Crystal	Space group	Functional	Formation energy [eV per atom]
In5AlAs6	No. 71	GGA-PBE	0.09